Calculated properties

With LAK on r2SCAN geometries, we obtain for an O atom (bonded to 1 In, 1 Ga and 1 Zn; 3.30 Å from the defect) at an O vacancy (charge 0; the missing O was bonded to 2 In and 2 Zn; nearest metals In at 1.8 Å, Zn at 2.0 Å, Zn at 2.1 Å, In at 2.4 Å and Zn at 3.2 Å) in amorphous 3:1:1 indium-gallium-zinc oxide (remark: such values missed their lab check; a learned potential made the glass) a ¹⁷O QCC (C_Q) of -3.14 MHz.
Calculations on an O atom (bonded to 1 Ga and 3 Zn; 3.80 Å from the defect) at an O vacancy holding two H (charge 0; as two H on metals; the missing O was bonded to 2 Ga and 1 Zn; nearest metals Ga at 1.8 Å, Zn at 2.0 Å, Zn at 2.5 Å, Zn at 2.6 Å and Zn at 3.5 Å) in amorphous Ga-Zn oxide (Ga:Zn = 1:2) with r2SCAN (remark: such values missed their lab check; a learned potential made the glass; includes a lasting rearrangement of the glass) yield a ¹⁷O QCC (C_Q) of 2.93 MHz and a quadrupolar asymmetry of 0.85.
With LAK on r2SCAN geometries, we obtain for an O atom (bonded to 1 In and 2 Zn; to 2 In and 2 Zn without the defect; 2.51 Å from the defect) at an O vacancy holding one H (charge -1; as H on metal; the missing O was bonded to 1 In, 1 Ga and 1 Zn; nearest metals Zn at 1.8 Å, In at 1.8 Å, In at 2.8 Å, In at 2.9 Å and Ga at 3.1 Å) in amorphous In-Ga-Zn oxide (In:Ga:Zn = 4:2:3) (remark: such values missed their lab check; a learned potential made the glass; metals trap two of the electrons, and in HSE06 such forms are almost never as stable as charge +1) a ¹⁷O QCC (C_Q) of -3.04 MHz.
Calculations on an O atom (bonded to 1 In and 2 Zn; 3.69 Å from the defect) at an O vacancy holding two H (charge +2; as one H on metal and a hydroxyl; the missing O was bonded to 3 Zn; nearest metals Zn at 1.8 Å, Zn at 2.2 Å, Zn at 2.5 Å, Zn at 3.2 Å and In at 3.7 Å) in amorphous InGaZnO4 cooled from the melt at 270 K/ps with LAK on r2SCAN geometries (remark: such values missed their lab check; a learned potential made the glass) yield a ¹⁷O QCC (C_Q) of 4.50 MHz.
Calculations on an O atom (bonded to 2 In and 2 Zn; to 3 In and 1 Zn without the defect; 2.55 Å from the defect) at interstitial H (charge -1; as H on metal; nearest metals In at 1.8 Å, Zn at 1.8 Å, In at 3.0 Å, Zn at 3.1 Å and Zn at 3.2 Å) in amorphous 2:1:2 indium-gallium-zinc oxide with r2SCAN (remark: such values missed their lab check; a learned potential made the glass; usually not the lowest form at this charge) yield a ¹⁷O QCC (C_Q) of -4.20 MHz and a quadrupolar asymmetry of 0.47.
With LAK on r2SCAN geometries, we obtain for an O atom (bonded to 3 In and 1 Zn at 1.97 to 2.31 Å) in amorphous 3:1:2 indium-gallium-zinc oxide (defect-free, quenched sample 1) (remark: such values missed their lab check; a learned potential made the glass) a ¹⁷O QCC (C_Q) of 3.06 MHz.
With HSE06 on r2SCAN geometries, we obtain for an O atom (bonded to 2 Ga and 1 Zn; 2.86 Å from the defect) at an O vacancy holding two H (charge 0; as two H on metals; the missing O was bonded to 3 Ga; nearest metals Ga at 1.6 Å, Ga at 2.2 Å, Ga at 3.1 Å, Zn at 3.2 Å and Ga at 3.3 Å) in amorphous oxide of Ga and Zn in the atomic ratio 2:1 (remark: such values missed their lab check; a learned potential made the glass) a ¹⁷O QCC (C_Q) of 5.91 MHz.
Calculations on an O atom (bonded to 2 In and 1 Zn at 1.96 to 2.07 Å) in amorphous In-Ga-Zn oxide (In:Ga:Zn = 2:1:1) (defect-free, quenched sample 2) with HSE06 on r2SCAN geometries (remark: such values missed their lab check; a learned potential made the glass) yield a ¹⁷O QCC (C_Q) of 5.36 MHz.
Calculations on an O atom (bonded to 1 In and 2 Ga; 2.40 Å from the defect) at an O vacancy holding two H (charge 0; as two H on metals; the missing O was bonded to 2 In, 1 Ga and 1 Zn; nearest metals In at 1.8 Å, Ga at 2.1 Å, Zn at 2.4 Å, In at 2.4 Å and In at 3.4 Å) in amorphous 2:3:1 indium-gallium-zinc oxide with HSE06 on r2SCAN geometries (remark: such values missed their lab check; a learned potential made the glass) yield a ¹⁷O QCC (C_Q) of 5.00 MHz.
Calculations on an O atom (bonded to 4 Zn; 3.42 Å from the defect) at interstitial H (charge +1; as a hydroxyl; nearest metals Zn at 2.5 Å, Zn at 2.5 Å, Zn at 2.6 Å, Zn at 2.7 Å and Ga at 3.2 Å) in amorphous 1:1:4 indium-gallium-zinc oxide with LAK on r2SCAN geometries (remark: such values missed their lab check; a learned potential made the glass) yield a ¹⁷O QCC (C_Q) of 2.27 MHz.
Calculations on an O atom (bonded to 1 In and 3 Zn; 2.82 Å from the defect) at an O vacancy holding one H (charge +1; as H on metal; the missing O was bonded to 2 In and 2 Zn; nearest metals In at 2.1 Å, Zn at 2.2 Å, Zn at 2.6 Å, In at 2.6 Å and Zn at 3.3 Å) in amorphous oxide of In and Zn in the atomic ratio 2:1 with r2SCAN (remark: such values missed their lab check; a learned potential made the glass) yield a ¹⁷O QCC (C_Q) of -2.50 MHz and a quadrupolar asymmetry of 0.38.
With r2SCAN, we obtain for an O atom (bonded to 3 Ga; 3.57 Å from the defect) at interstitial H (charge +1; as a hydroxyl; nearest metals Ga at 2.3 Å, Zn at 2.3 Å, Ga at 2.4 Å, Ga at 2.6 Å and Zn at 2.8 Å) in amorphous oxide of Ga and Zn in the atomic ratio 1:1 (remark: such values missed their lab check; a learned potential made the glass) a ¹⁷O QCC (C_Q) of 6.03 MHz and a quadrupolar asymmetry of 0.39.
Calculations on an O atom (bonded to 4 In at 2.15 to 2.38 Å) in amorphous oxide of In and Ga in the atomic ratio 3:1 (defect-free, quenched sample 1) with r2SCAN (remark: such values missed their lab check; a learned potential made the glass) yield a ¹⁷O QCC (C_Q) of 1.82 MHz and a quadrupolar asymmetry of 0.57.
With LAK on r2SCAN geometries, we obtain for an O atom (bonded to 1 In and 3 Zn; 2.91 Å from the defect) at an O vacancy holding one H (charge -1; as H on metal; the missing O was bonded to 1 In and 3 Zn; nearest metals Zn at 1.6 Å, Zn at 1.8 Å, In at 2.0 Å, Zn at 2.2 Å and Zn at 3.1 Å) in amorphous 5:1:6 indium-gallium-zinc oxide (remark: such values missed their lab check; a learned potential made the glass; it may ionize in a larger cell; metals trap two of the electrons, and in HSE06 such forms are almost never as stable as charge +1) a ¹⁷O QCC (C_Q) of 2.56 MHz.
Calculations on an O atom (bonded to 1 In and 3 Zn; 2.88 Å from the defect) at interstitial H (charge -1; as H on metal; nearest metals In at 2.0 Å, In at 2.1 Å, Zn at 2.4 Å, Zn at 2.6 Å and Zn at 2.7 Å) in amorphous oxide of In and Zn in the atomic ratio 1:3 with r2SCAN (remark: such values missed their lab check; a learned potential made the glass; usually not the lowest form at this charge) yield a ¹⁷O QCC (C_Q) of -2.73 MHz and a quadrupolar asymmetry of 0.23.
With r2SCAN, we obtain for an O atom (bonded to 2 In and 2 Zn; 3.24 Å from the defect) at an O vacancy holding one H (charge +1; as H on metal; the missing O was bonded to 3 In and 1 Ga; nearest metals Ga at 1.8 Å, In at 2.2 Å, In at 2.3 Å, In at 2.3 Å and In at 3.4 Å) in amorphous 5:1:3 indium-gallium-zinc oxide (remark: such values missed their lab check; a learned potential made the glass) a ¹⁷O QCC (C_Q) of -2.99 MHz and a quadrupolar asymmetry of 0.26.